Simulation summary

La3Y4 (I4/mmm, #139) was studied in r2SCAN, where its shear modulus equals 22.7 GPa, its Young's modulus equals 55.0 GPa, its Poisson ratio equals 0.21, its density equals 5.13 g/cm³, its hydrostatic bulk modulus equals 31.8 GPa and its universal anisotropy index equals 1.0. Within r2SCAN, Ti6P2O (C2/m, #12) is found to have a shear modulus of 96.4 GPa, a Young's modulus of 243 GPa, a Poisson ratio of 0.26, a density of 4.89 g/cm³, a hydrostatic bulk modulus of 169 GPa and a universal anisotropy index of 0.18. LaSc2Zn9 (R-3m) was studied in r2SCAN, where its shear modulus equals 48.0 GPa, its Young's modulus equals 122 GPa, its Poisson ratio equals 0.26, its density equals 6.58 g/cm³, its hydrostatic bulk modulus equals 86.2 GPa and its universal anisotropy index equals 0.08. Within r2SCAN+U, NiTiTeO6 (P-31c, #163) is found to have a shear modulus of 71.7 GPa, a Young's modulus of 185 GPa, a Poisson ratio of 0.29, a density of 5.56 g/cm³, a hydrostatic bulk modulus of 142 GPa and a universal anisotropy index of 0.40. Within r2SCAN+rVV10, Sn6Te3SeS2 (C2/m, #12) is found to have a shear modulus of 29.0 GPa, a Young's modulus of 73.2 GPa, a Poisson ratio of 0.26, a density of 6.08 g/cm³, a hydrostatic bulk modulus of 50.5 GPa and a universal anisotropy index of 2.5. Within r2SCAN, Ba3ZnTiWO9 (P63mc) is found to have a shear modulus of 51.6 GPa, a Young's modulus of 136 GPa, a Poisson ratio of 0.32, a density of 6.83 g/cm³, a hydrostatic bulk modulus of 123 GPa and a universal anisotropy index of 0.40. Within r2SCAN+rVV10, ZrHTeI (R3m, #160) is found to have a shear modulus of 23.4 GPa, a Young's modulus of 57.8 GPa, a Poisson ratio of 0.24, a density of 6.26 g/cm³, a hydrostatic bulk modulus of 30.6 GPa and a universal anisotropy index of 3.5. GaAl2As3 (Cc, #9) was studied in r2SCAN, where its shear modulus equals 45.7 GPa, its Young's modulus equals 114 GPa, its Poisson ratio equals 0.25, its density equals 4.22 g/cm³, its hydrostatic bulk modulus equals 74.8 GPa and its universal anisotropy index equals 0.48. La3CoSi3 (C2/m) was studied in r2SCAN, where its shear modulus equals 38.9 GPa, its Young's modulus equals 96.7 GPa, its Poisson ratio equals 0.24, its density equals 5.69 g/cm³, its hydrostatic bulk modulus equals 61.9 GPa and its universal anisotropy index equals 0.50. In experiments on FeTe2 (Pnnm), the density is 8.07 g/cm³ (marcasite, from X-ray cell). marcasite FeTe2 (Pnnm) was studied in r2SCAN, where its shear modulus equals 80.0 GPa, its Young's modulus equals 188 GPa, its Poisson ratio equals 0.18, its density equals 8.13 g/cm³, its hydrostatic bulk modulus equals 97.3 GPa and its universal anisotropy index equals 0.21. Within r2SCAN, YAgGe (P-62m, #189) is found to have a shear modulus of 56.8 GPa, a Young's modulus of 141 GPa, a Poisson ratio of 0.24, a density of 7.22 g/cm³, a hydrostatic bulk modulus of 90.8 GPa and a universal anisotropy index of 0.08. Within r2SCAN, La3Sc (Pm-3m, #221) is found to have a shear modulus of 19.3 GPa, a Young's modulus of 47.9 GPa, a Poisson ratio of 0.24, a density of 5.67 g/cm³, a hydrostatic bulk modulus of 30.4 GPa and a universal anisotropy index of 0.39. Within r2SCAN, Bi3ReO8 (I2_13, #199) is found to have a shear modulus of 22.1 GPa, a Young's modulus of 56.4 GPa, a Poisson ratio of 0.28, a density of 8.05 g/cm³, a hydrostatic bulk modulus of 41.8 GPa and a universal anisotropy index of 0.03. Within r2SCAN, SrPd2Au4 (I4/mmm, #139) is found to have a shear modulus of 33.5 GPa, a Young's modulus of 91.8 GPa, a Poisson ratio of 0.37, a density of 13.5 g/cm³, a hydrostatic bulk modulus of 116 GPa and a universal anisotropy index of 1.0. Zr2Zn (I4/mmm, #139) was studied in r2SCAN, where its shear modulus equals 44.2 GPa, its Young's modulus equals 116 GPa, its Poisson ratio equals 0.31, its density equals 6.72 g/cm³, its hydrostatic bulk modulus equals 104 GPa and its universal anisotropy index equals 1.8. Within r2SCAN, huntite-type YSc3(BO3)4 is found to have a shear modulus of 54.0 GPa, a Young's modulus of 146 GPa, a Poisson ratio of 0.35, a density of 3.53 g/cm³, a hydrostatic bulk modulus of 159 GPa and a universal anisotropy index of 2.6.